First-principles data

clean (100)-oriented TiN surface, reaction Mo(cht)(CO)3 → C10H7MoO3* + H* (by C-H scission, on the surface's metal atoms; Mo(cht)(CO)3 = tricarbonyl(cycloheptatriene)molybdenum) at a full inhibitor layer of pyridine (bound by pyridine → C5H4N* + ½ H2; 4.5 per nm²), less one molecule per cell,, surface cell area 1.78 nm²
functional: rev-vdW-DF2//r²SCAN+rVV10
remark: not checked against measurements; its electronic state is in doubt
reaction barrier from the adsorbed state: 2.54 eV